DFT results

- CsF(110) deposited on AlInN2(100) [wurtzite (11-20)]: r2SCAN+rVV10 with HSE06 band edges band offset VBM(CsF) − VBM(AlInN2) -3.65 eV, band offset CBM(CsF) − CBM(AlInN2) 1.18 eV